compound & space group & system & theory & remark & result \\
\hline
m-HfO$_2$(001) on a-SiO$_2$ & - & Hf atom (bonded to 2 H at 2.02 Å and 6 O at 2.10 to 2.40 Å; bonded to the added H; 1.4 Å into the monoclinic HfO2 from the interface) at an O vacancy with added 2 H (charge 0; 1.2 Å into the monoclinic HfO2 from the interface) in a stack & HSE06 ΔSCF & atoms' shifts narrowly missed their lab check; one small model of the interface; the frozen core made Hf's shifts 21% too large in test molecules & Hf 4f CLS vs. the same atom with the defect absent -0.20 eV \\
amorphous InGaZnO_x (In/Ga/Zn molar ratio 3/2/1) & - & Zn atom (neighbours O at 1.94, 2.04, 2.10 and 2.10 Å; nearest metal Ga at 2.81 Å; 3.31 Å from the defect) at an O vacancy holding one H (charge 0; as H on metal; the missing O was bonded to 2 In and 1 Ga; nearest metals Ga at 1.9 Å, In at 2.0 Å, In at 2.3 Å, Ga at 3.3 Å and Zn at 3.4 Å) & LAK on r2SCAN geometries & a learned potential made the glass; it may ionize in a larger cell; this form is never the stable one in HSE06 & atomic s spin population ρ$_s$ in the PAW sphere 0.011 electrons; spin-up minus spin-down p occupancy of the atom's PAW sphere 0.016 electrons; d component of the site-projected spin magnetisation (PAW sphere) 0.018 electrons \\
am-InGaZnO$_4$ & - & O atom (neighbours Ga at 1.84 Å (which has 4 O), In at 2.12 Å (5 O), In at 2.16 Å (5 O); 3.27 Å from the defect) at an O vacancy holding one H (charge -1; as H on metal; the missing O was bonded to 3 In and 1 Ga; nearest metals Ga at 1.5 Å, Zn at 1.9 Å, Ga at 2.2 Å, Zn at 3.2 Å and Ga at 3.3 Å) & HSE06 on r2SCAN geometries & such values missed their lab check; a learned potential made the glass; metals trap two of the electrons, and in HSE06 such forms are almost never as stable as charge +1 & ¹⁷O C_Q 5.38 MHz; EFG asymmetry parameter η 0.31 \\
Pca21-phase Hf$_{0.5}$Zr$_{0.5}$O$_2$ doped with 6.25% La and 6.25% Sc (cation-site basis) and containing 3.12% compensating O vacancies (O-site basis) & - & 0 GPa, Hf$_{14}$Zr$_{14}$La$_2$Sc$_2$O$_{62}$ quasirandom supercell, single configuration & r2SCAN+rVV10 & the polar phase is strongly distorted & effective number of nearest neighbors of La 7.5; average bond distance of La to its bonded neighbors 2.435 Å; effective number of nearest neighbors of Hf 6.6; average bond distance of Hf to its bonded neighbors 2.130 Å; effective number of nearest neighbors of Zr 6.5; average bond distance of Zr to its bonded neighbors 2.138 Å \\
I2 adsorbed on Si-terminated NbSi2(10-12) & - & - & rev-vdW-DF2 & this method missed its lab check on binding energies; some starts fell apart, so it may be short-lived & adsorption Gibbs free energy ΔG$_{ads}$(T, p) at T = 200 °C and p = 10 Pa, harmonic approximation 0.40 eV; adsorption Gibbs free energy ΔG$_{ads}$(T, p) at T = 300 °C and p = 10 Pa, harmonic approximation 0.63 eV; adsorption Gibbs free energy ΔG$_{ads}$(T, p) at T = 400 °C and p = 10 Pa, harmonic approximation 0.86 eV \\
InAl7N8 & Cm & Zn on Al's site, an ordered alloy, on the 4b site with 4 N neighbours at a mean 1.90 Å & DFT (r2SCAN) & - & Q$_{Bader}$(Zn), q = -1 1.09 e \\
ZnTe & F-43m, No. 216 & Li interstitial at the (111) CTB, rotational twin, charge state +1 & DFT (r2SCAN) & - & Bader charge of Li at the lowest-energy site in the fault 0.90 e; d$_{min}$(Li–X) at the minimum-energy site in the fault, X = any neighbouring atom 2.855 Å; QTAIM charge of Li at a site remote from the fault 0.89 e; nearest-neighbor distance of Li far from the fault 2.78 Å \\
amorphous InGaO_x (In/Ga = 1/1) & - & O atom (neighbours Ga at 1.81 Å (which has 5 O), In at 2.06 Å (5 O), In at 2.10 Å (5 O); 2.47 Å from the defect) at interstitial H (charge -1; as H on metal; nearest metals Ga at 1.7 Å, In at 2.0 Å, Ga at 3.3 Å, In at 3.3 Å and In at 3.4 Å) & DFT (r2SCAN) & such values missed their lab check; a learned potential made the glass; usually not the lowest form at this charge; the sign means little, as η is near 1 & ¹⁷O C_Q -4.90 MHz; EFG asymmetry parameter η 1 \\
solid Fe(C8H14NO)2 (C8H14NO has SMILES CC([O-])=CC(C)=NC(C)C) & - & molecular crystal, space group Iba2, 4 formula units per primitive cell & r2SCAN+rVV10//rev-vdW-DF2 & the same calculation in rev-vdW-DF2 missed its lab check on differences between like compounds & E$_{sub}$ (no ZPE or thermal corrections) 146.3 kJ mol⁻¹; heat of sublimation at 298 K (approximated as static energy − 2RT) 141.3 kJ mol⁻¹ \\
isolated system of one neutral vanadium atom and one neutral chromium atom & - & lowest electronic state found, relative to the separated-atom limit & scalar-relativistic PBE0 & not checked against measurements & potential energy of interaction with the atoms 1.8 Å apart -0.266 eV \\
P21/c monoclinic HfO$_2$ with 3.12% La and 3.12% Gd cation-site substitution and 1.56% compensating O-site vacancies & - & 0 GPa, Hf$_{30}$LaGdO$_{63}$ quasirandom supercell, single configuration & DFT-LDA & not checked against measurements & relative energy with respect to the ferroelectric Pca2_1 phase -27.1 meV per formula unit \\
HfO$_2$:Si (6.25 cat%) in the monoclinic P21/c phase & - & film constrained in plane to the (111) net of the polar phase, biaxially strained by +3%, own lowest-energy orientation, alloy modeled by one Hf$_{30}$Si$_2$O$_{64}$ SQS & r2SCAN+rVV10 & - & effective number of nearest neighbors of Si 5.2; average bond distance of Si to its bonded neighbors 1.794 Å; effective number of nearest neighbors of Hf 6.6; average bond distance of Hf to its bonded neighbors 2.121 Å; effective number of nearest neighbors of O 3.2; average bond distance of O to its bonded neighbors 2.083 Å \\